Simulation summary

* strontium calcium oxide SrCaO₂ in P4/mmm: HSE06 density 4.260 g/cm³, mean distance to the nearest neighbour 2.495 Å, lattice constant a 3.532 Å, lattice constant c 4.990 Å, mean distance from the Sr site to its 6 nearest neighbours 2.497 Å
* In5Sb3S3 in Pmm2: r²SCAN density 4.699 g/cm³, mean distance to the nearest neighbour 2.581 Å, lattice constant a 4.395 Å, lattice constant b 13.11 Å, lattice constant c 6.350 Å, mean distance from the S site to its first shell of neighbours 2.531 Å
* CdZn₇S₅Se₃ in P3m1: r²SCAN density 4.693 g/cm³, mean distance to the nearest neighbour 2.373 Å, lattice constant a 3.911 Å, lattice constant c 25.84 Å, mean distance from the Cd site to its 4 nearest neighbours 2.560 Å
* molybdenum tungsten oxide MoW₃O₈ in Pm-3m: r²SCAN density 10.72 g/cm³, mean distance to the nearest neighbour 2.136 Å, lattice constant a 4.934 Å, mean distance from Mo to its 8 nearest neighbours 2.140 Å, mean distance from W to its 8 nearest neighbours 2.135 Å
* NaLi2VO4 in I-42m: r²SCAN density 2.797 g/cm³, mean distance to the nearest neighbour 1.858 Å, lattice constant a 4.979 Å, lattice constant c 7.272 Å, mean distance from the Na site to its 4 nearest neighbours 2.323 Å
* CSi₇ in Pmm2: r²SCAN density 2.507 g/cm³, mean distance to the nearest neighbour 2.137 Å, lattice constant a 3.635 Å, lattice constant b 7.352 Å, lattice constant c 5.170 Å, mean distance from the C site to its 4 nearest neighbours 2.009 Å
* Zr₂Nb₂CoIrSi₄ in C222: r²SCAN density 7.455 g/cm³, mean distance to the nearest neighbour 2.501 Å, lattice constant a 5.496 Å, lattice constant b 10.82 Å, lattice constant c 5.479 Å, mean distance from the Nb site to its 8 nearest neighbours 2.618 Å
* vanadium chromium boride VCrB in Ima2: r²SCAN density 6.414 g/cm³, mean distance to the nearest neighbour 2.199 Å, lattice constant a 4.332 Å, lattice constant b 5.219 Å, lattice constant c 5.210 Å, mean distance from Cr to its 15 nearest neighbours 2.563 Å
* indium aluminum sulfide InAlS₂ in Pnma: PBEsol density 3.719 g/cm³, mean distance to the nearest neighbour 2.378 Å, lattice constant a 7.689 Å, lattice constant b 3.681 Å, lattice constant c 13.00 Å, mean distance from the S site to its first shell of neighbours 2.282 Å
* BeCdZn2Te4 in R3m: r²SCAN density 5.521 g/cm³, mean distance to the nearest neighbour 2.599 Å, lattice constant a 4.311 Å, lattice constant c 42.74 Å, mean distance from the Te site to its 4 nearest neighbours 2.655 Å
* intermetallic NbZn₂Ag in P4/mmm: r²SCAN density 8.770 g/cm³, mean distance to the nearest neighbour 2.775 Å, lattice constant a 2.852 Å, lattice constant c 7.719 Å, mean distance from the Zn site to its 12 nearest neighbours 2.811 Å
* KNaC₂N₂ in C2/c: r²SCAN density 1.668 g/cm³, mean distance to the nearest neighbour 1.686 Å, lattice constant a 8.307 Å, lattice constant b 9.234 Å, lattice constant c 7.220 Å, β of the conventional cell 124.8 °
* Hg₇S₄Se₃ in R3m: r²SCAN density 7.625 g/cm³, mean distance to the nearest neighbour 2.596 Å, lattice constant a 4.267 Å, lattice constant c 73.31 Å, mean distance from the Hg site to its 4 nearest neighbours 2.616 Å
* Hf2GaC in R3m: r²SCAN density 11.20 g/cm³, mean distance to the nearest neighbour 2.428 Å, lattice constant a 3.265 Å, lattice constant c 21.13 Å, shortest distance from Ga to another atom 2.949 Å
* indium aluminum phosphide InAl₅P₆ in C222: r²SCAN density 2.837 g/cm³, mean distance to the nearest neighbour 2.384 Å, lattice constant a 5.541 Å, lattice constant b 16.61 Å, lattice constant c 5.540 Å, mean distance from the P site to its 4 nearest neighbours 2.400 Å
* Ca₂HgSSe₂ in Cmc2₁: r²SCAN density 4.390 g/cm³, mean distance to the nearest neighbour 2.653 Å, lattice constant a 14.45 Å, lattice constant b 8.244 Å, lattice constant c 5.979 Å, mean distance from the Ca site to its 4 nearest neighbours 2.870 Å
* Ra₂ZnSO₆ in Fm-3m: r²SCAN density 8.382 g/cm³, mean distance to the nearest neighbour 2.010 Å, lattice constant a 7.997 Å, mean distance from the S site to its 6 nearest neighbours 1.736 Å
* Ga₄B₂PSb₅ in P3m1: r²SCAN density 5.493 g/cm³, mean distance to the nearest neighbour 2.410 Å, lattice constant a 4.050 Å, lattice constant c 20.02 Å, mean distance from the B site to its 4 nearest neighbours 2.398 Å
* Zn4SSeTe2 in I-42m: r²SCAN density 5.277 g/cm³, mean distance to the nearest neighbour 2.453 Å, lattice constant a 5.836 Å, lattice constant c 11.60 Å, mean distance from Zn to its 4 nearest neighbours 2.525 Å
* sodium yttrium sulfide NaYS₂ in R-3m: r²SCAN density 3.226 g/cm³, mean distance to the nearest neighbour 2.790 Å, lattice constant a 3.976 Å, lattice constant c 19.86 Å, mean distance from the Na site to its 6 nearest neighbours 2.915 Å [observed: a = 3.968, c = 19.89 Å (α-NaFeO2 type, X-ray diffraction)]
* AuCNS in R3m: HSE06 density 4.823 g/cm³, mean distance to the nearest neighbour 1.527 Å, lattice constant a 4.185 Å, lattice constant c 17.37 Å, mean distance from the Au site to its first shell of neighbours 2.135 Å
* MnFeIr2 in I-4m2: r²SCAN density 15.20 g/cm³, mean distance to the nearest neighbour 2.628 Å, lattice constant a 3.717 Å, lattice constant c 7.831 Å, mean distance from the Mn site to its 12 nearest neighbours 2.676 Å
* chalcopyrite InGaP₂ in I-42d: r²SCAN density 4.488 g/cm³, mean distance to the nearest neighbour 2.415 Å, lattice constant a 5.688 Å, lattice constant c 11.28 Å, shortest distance from Ga to another atom 2.370 Å
* Ti₂MoS₅Se in P3m1: r2SCAN+rVV10 density 4.158 g/cm³, mean distance to the nearest neighbour 2.429 Å, lattice constant a 3.370 Å, lattice constant c 17.50 Å, mean distance from the Mo site to its 6 nearest neighbours 2.441 Å